At the r2SCAN-D4//ωB97X-D3(BJ) level, gaseous Zr(MeCp)Me (name: methyl(methylcyclopentadienyl)zirconium) (remark: the singlet is spin-contaminated, so the true gap is probably about twice this) shows a singlet energy relative to the triplet (without ZPE) of 0.15 eV.

At the PBE0-D3(BJ)//ωB97X-D3(BJ) level, gaseous Mo(EtCp)2 (name: bis(ethylcyclopentadienyl)molybdenum) (remark: the singlet is spin-contaminated, so the true gap is probably about twice this) shows a singlet energy relative to the triplet (without ZPE) of 0.28 eV.

According to PBE0-D3(BJ)//ωB97X-D3(BJ), gaseous HfF⁻ (triplet, anion of: hafnium monofluoride) (remark: the singlet is spin-contaminated, so the true gap is probably about twice this; more diffuse functions might bind the anion more; the ion is at best metastable) has a singlet energy relative to the triplet (without ZPE) of 0.11 eV.

According to r2SCAN-D4//ωB97X-D3(BJ), gaseous Te(iPr)⁺ (triplet, cation of: isopropyltellurium) (remark: the singlet is spin-contaminated, so the true gap is probably about twice this) has a singlet energy relative to the triplet (without ZPE) of 0.34 eV.

According to B2GP-PLYP-D3(BJ)//ωB97X-D3(BJ), gaseous RuMeF3 (name: trifluoro(methyl)ruthenium) (remark: a ground state's spin is unsure) has a singlet energy relative to the triplet (without ZPE) of 0.10 eV.

According to r2SCAN-D4//ωB97X-D3(BJ), gaseous PtCl2 (name: platinum dichloride) (remark: the singlet is spin-contaminated, so the true gap is probably about twice this) has a singlet energy relative to the triplet (without ZPE) of 0.25 eV.

According to r2SCAN-D4//ωB97X-D3(BJ), gaseous NbH3 (name: niobium trihydride) (remark: the singlet is spin-contaminated, so the true gap is probably about twice this; a structure keeps a stray imaginary mode) has a singlet energy relative to the triplet (without ZPE) of 0.28 eV.

At the B2GP-PLYP-D3(BJ)//ωB97X-D3(BJ) level, gaseous CoCl(CO)2 (name: dicarbonylchlorocobalt) (remark: the singlet is spin-contaminated, so the true gap is probably about twice this) shows a singlet energy relative to the triplet (without ZPE) of 0.45 eV.

According to r2SCAN-D4//ωB97X-D3(BJ), gaseous V(O)H (name: hydridooxovanadium) (remark: the singlet is spin-contaminated, so the true gap is probably about twice this) has a singlet energy relative to the triplet (without ZPE) of 0.26 eV.

According to r2SCAN-D4//ωB97X-D3(BJ), gaseous MoHF2⁺ (triplet, cation of: difluorohydridomolybdenum) (remark: the singlet is spin-contaminated, so the true gap may differ much) has a singlet energy relative to the triplet (without ZPE) of 0.25 eV.

According to B2GP-PLYP-D3(BJ)//ωB97X-D3(BJ), gaseous IrF4⁻ (triplet, anion of: iridium tetrafluoride) (remark: the singlet is spin-contaminated, so the true gap is probably about twice this) has a singlet energy relative to the triplet (without ZPE) of 0.42 eV.

At the ωB97M-V//ωB97X-D3(BJ) level, gaseous IrI(CO) (name: carbonyliodoiridium) (remark: a ground state's spin is unsure) shows a singlet energy relative to the triplet (without ZPE) of 0.16 eV.

At the ωB97M-V//ωB97X-D3(BJ) level, gaseous Zr(NMe2)⁺ (triplet, rearranged, cation of: (dimethylamido)zirconium) (remark: the singlet is spin-contaminated, so the true gap is probably about twice this) shows a singlet energy relative to the triplet (without ZPE) of 0.16 eV.

At the ωB97M-V//ωB97X-D3(BJ) level, gaseous Ti(OiPr)2 (name: diisopropoxotitanium) (remark: the singlet is spin-contaminated, so the true gap is probably about twice this) shows a singlet energy relative to the triplet (without ZPE) of 0.29 eV.

According to PBE0-D3(BJ)//ωB97X-D3(BJ), gaseous WCl2Br2 (name: dibromodichlorotungsten) (remark: the singlet is spin-contaminated, so the true gap is probably about twice this) has a singlet energy relative to the triplet (without ZPE) of 0.33 eV.

At the r2SCAN-D4//ωB97X-D3(BJ) level, gaseous MoOF2 (name: difluorooxomolybdenum) (remark: the singlet is spin-contaminated, so the true gap is probably about twice this) shows a singlet energy relative to the triplet (without ZPE) of 0.19 eV.

According to PBE0-D3(BJ)//ωB97X-D3(BJ), gaseous Cp⁺ (triplet, cation of: cyclopentadienyl radical) (remark: the singlet is spin-contaminated, so the true gap is probably about twice this) has a singlet energy relative to the triplet (without ZPE) of 0.20 eV.

At the B2GP-PLYP-D3(BJ)//ωB97X-D3(BJ) level, gaseous NiF(dmamp) (name: (1-dimethylamino-2-methyl-2-propoxo)fluoronickel) (remark: the singlet is spin-contaminated, so the true gap may differ much) shows a singlet energy relative to the triplet (without ZPE) of 0.50 eV.

At the B2GP-PLYP-D3(BJ)//ωB97X-D3(BJ) level, gaseous Ir(chd)⁻ (triplet, anion of: (1,3-cyclohexadiene)iridium) shows a singlet energy relative to the triplet (without ZPE) of 0.06 eV.

According to ωB97M-V//ωB97X-D3(BJ), gaseous MoClBr2⁺ (triplet, cation of: dibromochloromolybdenum) (remark: the singlet is spin-contaminated, so the true gap is probably about twice this) has a singlet energy relative to the triplet (without ZPE) of 0.22 eV.

According to ωB97M-V//ωB97X-D3(BJ), gaseous CI⁻ (triplet, anion of: iodomethylidyne radical) (remark: the singlet is spin-contaminated, so the true gap is probably about twice this) has a singlet energy relative to the triplet (without ZPE) of 0.54 eV.

According to B2GP-PLYP-D3(BJ)//ωB97X-D3(BJ), gaseous WF2(OH)⁻ (triplet, anion of: difluoro(hydroxo)tungsten) (remark: the singlet is spin-contaminated, so the true gap is probably about twice this) has a singlet energy relative to the triplet (without ZPE) of 0.35 eV.

At the PBE0-D3(BJ)//ωB97X-D3(BJ) level, gaseous VO(OMe) (name: methoxooxovanadium) (remark: the singlet is spin-contaminated, so the true gap is probably about twice this) shows a singlet energy relative to the triplet (without ZPE) of 0.33 eV.

At the PBE0-D3(BJ)//ωB97X-D3(BJ) level, gaseous Rh(NH2) (name: amidorhodium) (remark: the singlet is spin-contaminated, so the true gap is probably about twice this) shows a singlet energy relative to the triplet (without ZPE) of 0.20 eV.

According to r2SCAN-D4//ωB97X-D3(BJ), gaseous NbMe3 (name: trimethylniobium) (remark: the singlet is spin-contaminated, so the true gap may differ much) has a singlet energy relative to the triplet (without ZPE) of 0.15 eV.

At the B2GP-PLYP-D3(BJ)//ωB97X-D3(BJ) level, gaseous Zn(NEtMe)⁺ (triplet, cation of: (ethylmethylamido)zinc) (remark: the singlet is spin-contaminated, so the true gap is probably about twice this; the ion is at best metastable) shows a singlet energy relative to the triplet (without ZPE) of 0.13 eV.

At the PBE0-D3(BJ)//ωB97X-D3(BJ) level, gaseous Zr(MeCp)(OMe) (name: methoxo(methylcyclopentadienyl)zirconium) (remark: the singlet is spin-contaminated, so the true gap is probably about twice this) shows a singlet energy relative to the triplet (without ZPE) of 0.15 eV.

At the PBE0-D3(BJ)//ωB97X-D3(BJ) level, gaseous GaS⁺ (triplet, cation of: gallium monosulfide) (remark: the singlet is spin-contaminated, so the true gap is probably about twice this) shows a singlet energy relative to the triplet (without ZPE) of 0.32 eV.

According to r2SCAN-D4//ωB97X-D3(BJ), gaseous Sb(SiH3) (name: (silyl)antimony) (remark: the singlet is spin-contaminated, so the true gap is probably about twice this) has a singlet energy relative to the triplet (without ZPE) of 0.27 eV.

At the ωB97M-V//ωB97X-D3(BJ) level, gaseous Ir(NH3)⁺ (triplet, cation of: ammineiridium) (remark: the singlet is spin-contaminated, so the true gap is probably about twice this) shows a singlet energy relative to the triplet (without ZPE) of 0.23 eV.

According to r2SCAN-D4//ωB97X-D3(BJ), gaseous IrHF2 (name: difluorohydridoiridium) (remark: the singlet is spin-contaminated, so the true gap is probably about twice this) has a singlet energy relative to the triplet (without ZPE) of 0.29 eV.

According to r2SCAN-D4//ωB97X-D3(BJ), gaseous PdO (name: palladium monoxide) (remark: the singlet is spin-contaminated, so the true gap is probably about twice this) has a singlet energy relative to the triplet (without ZPE) of 0.14 eV.